DFT results

compound & symmetry & theory & remark & AlP–AlAs mixing energy (F-43m endmembers as reference) [meV per atom] \\
\hline
cubic Al$_{4}$As$_{3}$P & P-43m & hybrid DFT (HSE06) & doubtful: it includes the strain energy of another functional's geometry & 5.388 \\
monoclinic Al$_{3}$As$_{2}$P & Cc & optB88-vdW & doubtful: it includes the strain energy of another functional's geometry & 2.952 \\
cubic Al$_{4}$AsP$_{3}$ & P-43m & DFT (PBE) & doubtful: it includes the strain energy of another functional's geometry & 6.257 \\
tetragonal Al$_{2}$AsP & P-4m2 & DFT (LDA) & doubtful: it includes the strain energy of another functional's geometry & 6.093 \\